Computed values

[HSE] CdNa₂O₂ (No. 33): net magnetization = 0.00 μB per atom
[r²SCAN] Li5Mg3N4 (P-43m): heat of formation = -0.60 eV atom⁻¹
[GGA-PBE] HoBi2O4Br (P4/mmm): heat of formation = -1.98 eV atom⁻¹
[r²SCAN] Ba2HfGeO6 (Fm-3m): heat of formation = -3.03 eV atom⁻¹
[DD-r2SCANH with spin-orbit coupling] Br₄Cs₂I₂Ti (No. 139): computed energy gap = 2.70 eV; vs measured: Br4Cs2I2Ti (phase not stated): band gap 1.38 eV
[r2SCAN+rVV10] VHTe2 (P63/mmc): net magnetization = 0.00 μB per atom
[r2SCAN+rVV10] As₂S₂Se (No. 36): net magnetization = 0.00 μB per atom
[GGA-PBEsol] GaNi₄Si (No. 31): theoretical density = 8.40 g/cm3, N(E_F) = 0.34 per eV per atom
[r²SCAN] RhScW₂ (No. 99): heat of formation = -0.12 eV atom⁻¹
[r²SCAN] F₆LiNb (No. 148): V/N = 13.4 Å³/atom
[GGA-PBE] Gd₂O₂S₃Zn₂ (No. 119): theoretical density = 5.74 g/cm3, energy above the lowest-energy combination of other phases = 68 meV per atom, crystal binding energy relative to isolated atoms = 4.82 eV atom⁻¹
[r²SCAN] Ca₂LuO₅Tl (No. 36), nonmagnetic calculation: computed energy gap = 1.98 eV
[r2SCAN+rVV10] GeNa₃Se₃ (No. 14): heat of formation = -1.02 eV atom⁻¹
[r²SCAN] H₃NiV (No. 63), nonmagnetic calculation: heat of formation = -0.09 eV atom⁻¹
[r2SCAN+U] Br₃FeK (No. 62): theoretical density = 3.94 g/cm3, energy above the lowest-energy combination of other phases = -15 meV per atom
[r²SCAN] Cs3LiPb4 (Cmcm): V/N = 43.1 Å³/atom